r2SCAN run on SrLaZn3In (space group P3m1) finished: enthalpy of formation = -0.42 eV/atom